| compound | symmetry | system | functional | volume [Å³ per atom] |
|---|---|---|---|---|
| Pb2SnS2Te | P-3m1 | -1.2% uniaxial strain along [0001] | HSE06 | 28.2 |